Calculated properties

[PBEsol] MnAu5Cu2 (space group Pbam), neutral Cu vacancy, 32-atom cell: DOS within ~0.4 eV of EF = 0.359 states/eV per atom, spin polarization near EF = -23.44 %, net spin magnetic moment per cell = 16.47 μ_B, largest atomic spin magnetic moment = 3.937 μ_B
[r2SCAN] Ti2Co6B (space group Fm-3m), Ru substituting for Co, 1 in 24 (remark: doubtful): DOS within ~0.4 eV of EF = 0.414 states/eV per atom, spin polarization near EF = -59.14 %, net spin magnetic moment per cell = 12.35 μ_B, largest atomic spin magnetic moment = 0.967 μ_B
[PET-OMAD-S (machine-learned potential)] Mg4Au5Cu (space group P4/mmm), Li substituting for Mg (8-fold site), 1 in 16: substitutional energy = 0.20 eV
[LDA+U] copper(II) metasilicate (CuSiO₃) (space group Pmma, orthorhombic), substitutional Li impurity at the Si site (LiSi), 12.5% Li (remark: not the ground state; doubtful: the moment doesn't fit the electron count, so bands are partly filled on this k-mesh): net spin magnetic moment per cell = 6.855 μ_B, largest atomic spin magnetic moment = 0.679 μ_B
[r2SCAN] Pb₂Pt (space group I4/mcm, tetragonal), substitutional Ag impurity at the Pb site (AgPb), 1 in 16: DOS within ~0.4 eV of EF = 0.463 states/eV per atom
[r2SCAN] Ag₃Br₂Cl₂(100) (space group P1̄, triclinic), 7.8 Å film: surface energy = 0.24 J/m2
[PBEsol] CaPdPtGe2 (space group I-4m2), Ni substituting for Pd, 1 in 5: substitutional energy = 0.40 eV
[r2SCAN+SOC] RhSc₆Te₂ (space group P31m, trigonal), neutral Rh-on-Sc antisite (RhSc) (14-fold site), 27-atom cell, from the pure elements (remark: doubtful: it includes the strain energy of another functional's geometry): defect formation energy = 0.09 eV
[AM05] ScInGaCrO6 (space group R3): ΔHf = -2.28 eV per atom
[r2SCAN] ZnAuZr₂(110) (space group P4/mmm, tetragonal), 8.7 Å film: electron work function = 3.86 eV
[r2SCAN] GaIn₇AsSb₇ (space group Cm, monoclinic), substitutional P impurity at the Sb site (PSb) (site 1 of 7), 1 in 21: unit-cell edge length a = 7.863 Å, b = 4.542 Å, length of lattice vector c = 29.82 Å, average distance from the impurity site to the 4 nearest atoms = 2.602 Å, relative change in mean atomic volume = -1.311 %
[r2SCAN] hexagonal BaBr2 (space group P-62m), (10-10) surface, 14.6 Å film: electron affinity = 2.30 eV